B2GP-PLYP-D3(BJ)//ωB97X-D3(BJ) run on gas-phase dissociation InMe2(O2CH) → InMe(O2CH) + CH3 (remark: not checked against measurements) finished: bond dissociation energy at 0 K = 2.72 eV
PBE0-D3(BJ)//ωB97X-D3(BJ) run on ionizing collision of an electron with a free InBr3 molecule producing InBr2 + Br⁺ + 2e (remark: not checked against measurements) finished: thermochemical threshold energy at 0 K = 14.85 eV
r2SCAN+rVV10 run on ZnEt2 adsorbed on fluorinated bixbyite In2O3(111), with 3.4 bridging F per nm², coverage 0.56 per nm², intact (remark: at best metastable, as a reacted form is lower in r2SCAN+rVV10; a bond of the surface opens) finished: shortest bond from adsorbate Zn to surface In = 2.87 Å, shortest bond from adsorbate Zn to surface F = 2.01 Å, largest change in Zn-C bond length on adsorption = 0.084 Å
LAK on r2SCAN geometries run on amorphous InGaZnO4 of low density (5.53 g/cm³), O atom (bonded to 3 Ga; 2.66 Å from the defect) at an O vacancy holding one H (charge +1; as H on metal; the missing O was bonded to 1 Ga and 3 Zn; nearest metals Ga at 1.9 Å, Zn at 2.1 Å, Zn at 2.7 Å, Zn at 3.3 Å and Zn at 3.4 Å) (remark: such values missed their lab check; a learned potential made the glass) finished: quadrupole coupling C_Q of ¹⁷O = 4.48 MHz
ωB97X-D3(BJ) run on gaseous Se(NH2)(NEtMe), name: amido(ethylmethylamido)selenium finished: zero-point energy = 3.762 eV
ωB97X-D3(BJ) run on gaseous NiH(acac)⁻, doublet, anion of: (acetylacetonato)hydridonickel finished: Ni-H distance (center to ligand) = 1.608 Å, shortest Ni-O distance (center to ligand) = 2.024 Å, longest Ni-O distance (center to ligand) = 2.036 Å, smallest H-Ni-O angle = 131 degrees, largest H-Ni-O angle = 140 degrees, O-Ni-O angle = 89 degrees
RPBE at r2SCAN's lattice run on 4H-SiC, defect pair of boron replacing carbon and the fluorine interstitial, 4H polytype, charge 0, Cs symmetry finished: bond length B-F (at the defect) = 1.486 Å
HSE06 (partly with r2SCAN force constants) + T-matrix and Boltzmann transport run on GaN, barium replacing gallium, charge -1, no free-carrier scattering, averaged over directions (remark: the same calculation in r2SCAN missed its lab check on dopants that give free carriers; the defect's scattering is probably a little low; from a small supercell, whose images affect the defect strongly) finished: threshold defect concentration (lowering the lattice thermal conductivity at 300 K by 10%) = 2e+18 cm⁻³, threshold defect concentration (lowering the lattice thermal conductivity at 300 K by 50%) = 4.1e+19 cm⁻³
HSE06-D3(BJ)//r2SCAN+rVV10 run on amorphous Ta2O5 with 4.7 OH per nm², MoCl5 adsorbed on a full inhibitor layer of aniline (bound by aniline + OH* → C6H6N* + H2O; 3.9 per nm²), 1.27 nm² cell (remark: not checked against measurements; its electronic state is in doubt; one patch of a glass that a learned potential made; the adsorbed precursor is ionized, so this holds only at about one per cell; the slab has a lower form) finished: molecular adsorption energy (negative if bound) = -1.01 eV
HSE06 ΔSCF on r2SCAN geometries run on alpha-quartz SiO2 [P3221], Zr on Si's site next to interstitial F, charge -1, atom: Zr with 4 O at 1.97 to 2.02 Å and 1 F at 2.01 Å, part of the defect (remark: such values missed their lab check, which had only other elements) finished: core-level Zr 3d binding-energy shift (relative to Zr on Si's site at charge 0) = -1.29 eV
HSE06 ΔSCF on r2SCAN geometries run on amorphous In-Ga oxide (In:Ga = 3:1), O atom (of a hydroxyl; neighbours In at 2.10 Å (which has 4 O), In at 2.21 Å (6 O); H at 0.983 Å; 0.98 Å from the defect) at interstitial H (charge -1; as a hydroxyl; nearest metals In at 2.6 Å, In at 2.8 Å, In at 2.8 Å, In at 2.9 Å and Ga at 3.0 Å) (remark: a learned potential made the glass; the structure isn't a minimum in HSE06; it may ionize in a larger cell; metals trap two of the electrons, and in HSE06 such forms are almost never as stable as charge +1; includes a lasting rearrangement of the glass; without the cell's charged background, about 0.2 eV higher per unit of positive charge) finished: core-level O 1s binding-energy shift (relative to its element's mean in the defect-free film) = 0.35 eV
RPBE-D3//r2SCAN+rVV10 run on H2Se on clean Si(100)-p(2×2) with buckled dimers, coverage 0.85 per nm², reacted: split into SeH (on Si) and H (on Si), 1 Se-H bond opened (remark: the same calculation in r2SCAN+rVV10 missed its lab check) finished: reactive adsorption energy from the gas (negative if exothermic) = -2.20 eV
RPBE on rescaled rev-vdW-DF2 geometries run on P_Ti in Ti(0001) (site depth 4.5 Å) (remark: the same calculation in rev-vdW-DF2 missed its lab check on pure metals; magnetic, but relaxed without spin) finished: substitution energy (P taken from gaseous PH3 minus 3/2 H2, Ti returned to solid Ti) = -1.62 eV
ωB97M-V/SMD//B3LYP-D4 with 12 explicit outer waters run on aqueous-phase [WO2(OH)(H2O)3]+, octahedral, singlet finished: mean total intrinsic atomic orbital charge on the outer waters = 0.54 e
transition-state theory with Eckart tunneling on PW6B95-D3(BJ)//ωB97X-D3(BJ) run on gas-phase reaction CH3C(O)OH + SiF(OSiH3)3 → HF + Si(OSiH3)3(OC(O)(CH3)), second reactant: a molecular model of a fluoride; surface modeled: silica (remark: not checked against measurements) finished: log10 of the rate constant in cm³ molecule⁻¹ s⁻¹ (100 °C, high-pressure limit) = -23.8, log10 of the rate constant in cm³ molecule⁻¹ s⁻¹ (200 °C, high-pressure limit) = -22.1, log10 of the rate constant in cm³ molecule⁻¹ s⁻¹ (300 °C, high-pressure limit) = -21.0, log10 of the rate constant in cm³ molecule⁻¹ s⁻¹ (400 °C, high-pressure limit) = -20.2
r2SCAN+rVV10 run on Mg-doped wurtzite ZnO with Mg on 50% of cation sites, (0001) film at +1% biaxial strain, one quasi-random Zn24Mg24O48 cell finished: volume per cation site = 23.61 Å³, c/a ratio = 1.546, mean internal parameter u = 0.3914, mean in-plane stress (positive if tensile) = 1.9 GPa